First-principles data

formula  space group  system  method  remark  surface energy [J/m²]  measured
epsilon-HfH2  I4/mmm  (100) surface, 6.9 Å film  PET-MAD-S 1.6 (machine-learned potential)  -  2.02  -
SrCsCl3 (110)  Cmcm, no. 63  8.3 Å thin film  PBE+D3  doubtful: it includes the strain energy of another functional's geometry  0.40  -
GaNO4 (100)  I-4, no. 82  9.1 Å thin film  GGA-PBEsol  -  -0.50  -
LaKC2O6 (100)  Pmn2_1, no. 31  5.1 Å thin film  PBE+D3(BJ)  doubtful: it includes the strain energy of another functional's geometry  0.84  -
wurtzite HgTe (10-10)  P6_3mc, no. 186  8.0 Å thin film  GGA-PBEsol  -  0.15  -
AgBaAs (11-20)  P6_3/mmc, no. 194  11.4 Å thin film  r²SCAN  -  0.80  -
ordered PtS0.5Se1.5 (010)  Cm, no. 8  7.4 Å thin film  revPBE  doubtful: it includes the strain energy of another functional's geometry  0.87  -
hessite (Ag2Te)  -  (010) slab, 4.5 Å thin film  GGA-PBE  -  0.21  -
Nb2SiC  P4/mmm  (110) surface, 4.8 Å film  PET-OMAD-S (machine-learned potential)  -  0.63  -
AlAs (110)  -  10.1 Å thin film  LDA  doubtful: it includes the strain energy of another functional's geometry  0.89  -
D019 Fe3Ge (0001)  -  6.2 Å thin film  LDA  doubtful: it includes the strain energy of another functional's geometry  2.12  -
Ta2NbN3  P-62m  (10-10) surface, 13.3 Å film  GGA-PBE  -  3.11  -
PdNiGe  P4/nmm  (100) surface, 9.1 Å film  GGA-PBE  -  1.43  -
GeSi2N4  P21/m  (010) surface, 7.4 Å film  LDA  -  2.83  -
ordered MgS0.6Se0.4 (010)  Cm, no. 8  6.1 Å thin film  GGA-PBEsol  -  0.60  -
ordered In0.5Al0.5P (100)  P-4m2, no. 115  18.0 Å thin film  r²SCAN  -  0.85  -
HgMnSSe (11-20)  P3m1, no. 156  4.1 Å thin film  GGA-PBEsol  -  0.29  -
NbAs2  C2/m  (100) surface, 12.2 Å film  GGA-PBEsol  -  1.67  -
BiLa4Sb (100)  I4mm, no. 107  4.7 Å thin film  GGA-PBE  -  0.77  -
Pb5Sb (10-10)  R32, no. 155  6.9 Å thin film  LDA  doubtful: it includes the strain energy of another functional's geometry  0.41  -
Ag (0001)  R-3m, no. 166  21.3 Å thin film  EAM (force field)  -  0.62  Ag (Fm-3m): mean surface energy 1.12 J/m² (at the melting point)
ZrSiC2 (11-20)  R3m, no. 160  9.9 Å thin film  SevenNet-0 (machine-learned potential)  -  1.53  -
ordered RuGe0.5Si0.5 (001)  P2_1, no. 4  4.8 Å thin film  PET-OMat-S (machine-learned potential)  -  1.95  -
ordered TiSi0.5Ge0.5 (010)  P-6m2, no. 187  7.0 Å thin film  GGA-PBEsol  -  1.71  -
ordered Ga0.75Al0.25As (11-20)  P3m1, no. 156  8.0 Å thin film  LDA  doubtful: it includes the strain energy of another functional's geometry  0.76  -
ordered Zr0.5Ti0.5N (11-20)  P-6m2, no. 187  9.2 Å thin film  LDA  doubtful: it includes the strain energy of another functional's geometry  2.86  -
Si4CGe3  Cm  (010) surface, 7.3 Å film  PET-MAD-S 1.6 (machine-learned potential)  -  1.08  -
ordered In0.75Ga0.25N (010)  Cm, no. 8  6.9 Å thin film  MACE-MPA-0 (machine-learned potential)  -  1.25  -
Ag3Ti (111)  Pm-3m, no. 221  4.7 Å thin film  PET-OMat-S (machine-learned potential)  -  0.80  -
CuLiHBr (11-20)  R3m, no. 160  3.8 Å thin film  PET-OMat-S (machine-learned potential)  -  0.07  -
K2PtCl6-type TiRb2Cl6 (111)  -  22.8 Å thin film  PET-OMat-S (machine-learned potential)  -  0.04  -
ordered Mg0.5Zn0.5O (11-20)  R3m, no. 160  8.2 Å thin film  rigid-ion Morse (force field)  -  1.28  -